1. cubic copper (No. 225), Co solute atom at the (111) surface, substitutional Co in the topmost Cu layer midway between close-packed steps (type B, triangular microfacet), Co–Co spacing 7.6 Å in the step direction, unreconstructed vicinal (332) with 11.7 Å terraces: DFT-PBEsol vertical distance above the unrelaxed terrace plane -0.12 Å, minimum Co-Cu distance 2.45 Å